Relaxed structures from a DFT study of Ni at the Σ27 (115)[1-10] symmetric tilt grain boundary in fcc Cu

They can include metastable forms and reference structures, such as a clean host or a free molecule. Learned potentials proposed many of the starting structures, and made any amorphous part.

A bicrystal and its third vector (Cu215Ni), relaxed in r2SCAN:
216
Lattice="7.5851 0 0 0 13.1378 0.0025 0 0.0048 24.9895" pbc="T T T"
Cu 2.518 7.567 0.288
Cu 5.047 7.567 0.288
Cu 7.575 7.567 0.287
Cu 1.255 2.952 0.717
Cu 3.783 2.953 0.718
Cu 6.311 2.952 0.717
Cu 1.254 5.504 1.006
Cu 3.783 5.504 1.007
Cu 6.311 5.504 1.006
Cu 2.518 10.71 0.964
Cu 5.047 10.71 0.964
Cu 7.575 10.709 0.965
Cu 1.254 12.79 1.396
Cu 3.783 12.791 1.397
Cu 6.311 12.79 1.396
Cu 1.254 8.719 2.046
Cu 3.783 8.719 2.045
Cu 6.311 8.719 2.046
Cu 2.519 1.593 2.289
Cu 5.047 1.593 2.289
Cu 7.575 1.594 2.289
Cu 2.518 4.092 2.639
Cu 5.047 4.092 2.639
Cu 7.575 4.092 2.638
Cu 2.519 6.678 3.009
Cu 5.047 6.678 3.009
Cu 7.575 6.678 3.008
Cu 1.255 10.975 3.097
Cu 3.783 10.975 3.097
Cu 6.311 10.975 3.097
Cu 1.254 0.133 3.822
Cu 3.783 0.132 3.823
Cu 6.311 0.133 3.822
Cu 1.255 2.543 4.241
Cu 3.783 2.542 4.242
Cu 6.31 2.543 4.241
Cu 2.519 9.143 4.184
Cu 5.047 9.143 4.184
Cu 7.575 9.143 4.184
Cu 1.254 4.976 4.611
Cu 3.783 4.975 4.611
Cu 6.311 4.976 4.611
Cu 1.254 7.335 5.243
Cu 3.782 7.334 5.243
Cu 6.311 7.335 5.244
Cu 2.518 11.628 5.175
Cu 5.048 11.628 5.175
Cu 7.575 11.627 5.175
Cu 2.519 0.903 5.824
Cu 5.047 0.903 5.824
Cu 7.575 0.902 5.823
Cu 7.575 3.287 6.249
Cu 2.517 3.286 6.254
Cu 5.048 3.286 6.254
Cu 1.254 9.856 6.254
Cu 3.782 9.857 6.253
Cu 6.311 9.856 6.254
Cu 2.517 5.67 6.678
Cu 5.048 5.67 6.678
Cu 7.575 5.672 6.676
Cu 2.517 8.082 7.327
Cu 5.048 8.082 7.327
Cu 7.575 8.083 7.327
Cu 1.254 12.378 7.259
Cu 3.783 12.377 7.258
Cu 6.311 12.378 7.259
Cu 1.254 1.598 7.891
Cu 3.783 1.597 7.892
Cu 6.311 1.598 7.891
Cu 1.247 4.035 8.263
Cu 3.782 4.033 8.258
Cu 6.318 4.035 8.262
Cu 2.518 10.571 8.323
Cu 5.047 10.571 8.323
Cu 7.575 10.571 8.324
Cu 1.247 6.438 8.68
Cu 3.782 6.442 8.675
Cu 6.317 6.438 8.68
Cu 1.255 8.735 9.403
Cu 3.782 8.737 9.403
Cu 6.31 8.735 9.403
Cu 2.518 13.034 9.497
Cu 5.047 13.034 9.497
Cu 7.575 13.037 9.498
Cu 2.518 2.489 9.857
Cu 5.047 2.489 9.857
Cu 7.575 2.5 9.857
Cu 2.509 4.985 10.201
Cu 5.055 4.985 10.201
Ni 7.575 4.983 10.204
Cu 1.254 10.986 10.463
Cu 3.782 10.988 10.464
Cu 6.311 10.986 10.463
Cu 1.245 6.911 11.095
Cu 3.782 6.914 11.099
Cu 6.319 6.911 11.095
Cu 1.253 1.087 11.489
Cu 3.782 1.085 11.489
Cu 6.312 1.087 11.489
Cu 2.517 8.988 11.538
Cu 5.047 8.988 11.538
Cu 7.575 8.993 11.536
Cu 1.247 3.635 11.767
Cu 3.782 3.634 11.767
Cu 6.318 3.635 11.767
Cu 2.518 12.163 12.206
Cu 5.047 12.163 12.206
Cu 7.575 12.163 12.206
Cu 2.518 5.581 12.777
Cu 5.047 5.581 12.777
Cu 7.575 5.578 12.767
Cu 1.254 10.201 13.203
Cu 3.782 10.202 13.203
Cu 6.311 10.201 13.203
Cu 2.518 2.452 13.452
Cu 5.047 2.452 13.452
Cu 7.575 2.451 13.456
Cu 1.254 7.643 13.497
Cu 3.782 7.643 13.498
Cu 6.311 7.643 13.497
Cu 1.254 0.369 13.884
Cu 3.782 0.368 13.886
Cu 6.31 0.369 13.885
Cu 1.253 4.441 14.54
Cu 3.782 4.44 14.54
Cu 6.312 4.441 14.54
Cu 2.517 11.563 14.774
Cu 5.047 11.563 14.774
Cu 7.575 11.563 14.774
Cu 2.519 9.063 15.124
Cu 5.046 9.063 15.124
Cu 7.575 9.064 15.124
Cu 2.518 6.478 15.502
Cu 5.047 6.478 15.502
Cu 7.575 6.478 15.5
Cu 1.255 2.183 15.586
Cu 3.782 2.182 15.586
Cu 6.31 2.183 15.586
Cu 1.254 13.024 16.309
Cu 3.782 13.023 16.309
Cu 6.311 13.024 16.309
Cu 2.519 4.012 16.677
Cu 5.046 4.012 16.677
Cu 7.575 4.012 16.677
Cu 1.254 10.613 16.727
Cu 3.782 10.614 16.728
Cu 6.311 10.613 16.727
Cu 1.254 8.18 17.099
Cu 3.783 8.18 17.099
Cu 6.311 8.18 17.099
Cu 2.518 1.527 17.663
Cu 5.047 1.527 17.663
Cu 7.575 1.528 17.663
Cu 1.254 5.821 17.735
Cu 3.783 5.821 17.734
Cu 6.311 5.821 17.735
Cu 2.518 12.253 18.311
Cu 5.047 12.253 18.311
Cu 7.575 12.253 18.31
Cu 1.255 3.297 18.745
Cu 3.782 3.296 18.745
Cu 6.31 3.297 18.745
Cu 2.518 9.869 18.738
Cu 5.047 9.869 18.738
Cu 7.575 9.87 18.738
Cu 2.519 7.485 19.167
Cu 5.047 7.485 19.167
Cu 7.575 7.486 19.168
Cu 1.254 0.779 19.747
Cu 3.782 0.779 19.746
Cu 6.311 0.779 19.747
Cu 2.519 5.071 19.817
Cu 5.047 5.071 19.817
Cu 7.575 5.071 19.818
Cu 1.254 11.559 20.38
Cu 3.782 11.558 20.379
Cu 6.311 11.559 20.38
Cu 1.255 9.125 20.748
Cu 3.783 9.125 20.748
Cu 6.311 9.125 20.747
Cu 2.518 2.584 20.815
Cu 5.047 2.584 20.815
Cu 7.575 2.585 20.814
Cu 1.255 6.714 21.168
Cu 3.783 6.714 21.168
Cu 6.311 6.714 21.168
Cu 1.254 4.419 21.896
Cu 3.783 4.42 21.896
Cu 6.311 4.419 21.896
Cu 2.519 0.123 21.984
Cu 5.047 0.122 21.984
Cu 7.575 0.123 21.986
Cu 2.518 10.673 22.351
Cu 5.047 10.673 22.351
Cu 7.575 10.673 22.351
Cu 2.518 8.175 22.7
Cu 5.047 8.175 22.7
Cu 7.575 8.175 22.699
Cu 1.254 2.164 22.953
Cu 3.783 2.165 22.953
Cu 6.311 2.164 22.953
Cu 1.254 6.237 23.596
Cu 3.783 6.237 23.596
Cu 6.311 6.237 23.596
Cu 2.519 4.157 24.03
Cu 5.046 4.157 24.03
Cu 7.575 4.157 24.03
Cu 1.254 12.08 23.986
Cu 3.783 12.081 23.986
Cu 6.311 12.08 23.986
Cu 1.254 9.531 24.272
Cu 3.783 9.532 24.272
Cu 6.311 9.531 24.272
Cu 2.519 1.004 24.705
Cu 5.047 1.004 24.705
Cu 7.575 1.004 24.706

A bicrystal and its third vector (Cu71Ni), relaxed in r2SCAN:
72
Lattice="2.5284 0 0 0 13.1378 0.0103 -0.0003 0.0195 24.9477" pbc="T T T"
Cu 2.526 7.566 0.288
Cu 1.262 2.945 0.714
Cu 1.261 5.499 1.007
Cu 2.526 10.698 0.966
Cu 1.262 12.78 1.401
Cu 1.262 8.71 2.052
Cu 2.526 1.587 2.287
Cu 2.526 4.081 2.635
Cu 2.526 6.669 3.009
Cu 1.262 10.97 3.098
Cu 1.261 0.128 3.821
Cu 1.261 2.535 4.239
Cu 2.526 9.142 4.19
Cu 1.261 4.967 4.606
Cu 1.261 7.328 5.235
Cu 2.525 11.625 5.174
Cu 2.525 0.899 5.82
Cu 2.525 3.282 6.248
Cu 1.261 9.858 6.258
Cu 2.525 5.668 6.668
Cu 2.525 8.077 7.316
Cu 1.261 12.377 7.255
Cu 1.261 1.597 7.884
Cu 1.26 4.039 8.255
Cu 2.525 10.576 8.325
Cu 1.261 6.435 8.667
Cu 1.261 8.734 9.388
Cu 2.525 13.038 9.492
Cu 2.525 2.51 9.835
Ni 2.524 4.992 10.171
Cu 1.261 10.978 10.467
Cu 1.26 6.897 11.067
Cu 1.261 1.112 11.468
Cu 2.525 8.971 11.525
Cu 1.26 3.658 11.725
Cu 2.525 12.19 12.185
Cu 2.525 5.581 12.741
Cu 1.261 10.22 13.164
Cu 2.525 2.495 13.427
Cu 1.261 7.648 13.474
Cu 1.261 0.406 13.859
Cu 1.261 4.479 14.529
Cu 2.526 11.588 14.735
Cu 2.526 9.09 15.086
Cu 2.526 6.509 15.482
Cu 1.261 2.211 15.557
Cu 1.261 13.049 16.273
Cu 2.525 4.033 16.66
Cu 1.261 10.64 16.689
Cu 1.261 8.211 17.066
Cu 2.526 1.551 17.63
Cu 1.261 5.85 17.704
Cu 2.526 12.278 18.273
Cu 1.261 3.315 18.722
Cu 2.526 9.897 18.699
Cu 2.526 7.513 19.132
Cu 1.261 0.803 19.712
Cu 2.526 5.096 19.781
Cu 1.262 11.584 20.34
Cu 1.262 9.151 20.707
Cu 2.525 2.605 20.788
Cu 1.261 6.74 21.129
Cu 2.526 0.147 21.947
Cu 1.261 4.446 21.859
Cu 2.526 10.697 22.31
Cu 2.526 8.203 22.656
Cu 1.261 2.191 22.926
Cu 1.262 6.267 23.554
Cu 1.262 12.1 23.947
Cu 2.525 4.189 23.993
Cu 1.261 9.556 24.229
Cu 2.525 1.021 24.67
